{"compound": "thortveitite-type Co2As2O7(110) slab", "system": "thickness t = 14.9 Å", "method": "HSE06 hybrid DFT", "largest local spin magnetic moment μ_spin [μB]": 2.736}
{"compound": "Fe2Pd12ZnHg", "space_group": "No. 139", "method": "PBEsol+DMFT", "largest lasting magnetic moment of any d shell in the paramagnetic regime [μB]": 2.950, "largest equal-time local magnetic moment of any d shell [μB]": 3.061}
{"compound": "CaNiSi2", "space_group": "No. 63", "method": "SevenNet-l3i5 (machine-learned potential)", "formation energy per atom [eV per atom]": -0.59}
{"compound": "perovskite ZnGeO3", "space_group": "No. 62", "system": "Ga_Zn, sublattice concentration 1/8", "method": "SevenNet-l3i5 (machine-learned potential)", "ΔE_sub [eV]": -0.24}
{"compound": "Sn2ZnO3", "space_group": "No. 59", "method": "r2SCAN+rVV10", "cell parameter a [Å]": 3.782, "lattice parameter b [Å]": 11.40, "length of lattice vector c [Å]": 4.695}
{"compound": "Ag2Nb3Se6Te(010) slab", "space_group": "No. 38", "system": "thickness t = 10.2 Å", "method": "optB88-vdW", "remark": "doubtful", "density of states within about 0.2 eV of the Fermi energy [states/eV per atom]": 0.298}
{"compound": "RhCo8(100) slab", "space_group": "No. 139", "system": "thickness t = 3.7 Å", "method": "SevenNet-0 (machine-learned potential)", "surface energy per unit area [J m-2]": 2.69}
{"compound": "Pd2CuIn", "space_group": "P3m1", "system": "(11-20) surface, 7.3 Å film", "method": "r2SCAN meta-GGA", "average nearest-neighbor distance [Å]": 2.565, "distance between the top and bottom atomic planes of the slab [Å]": 6.978, "shortest interatomic contact [Å]": 2.415}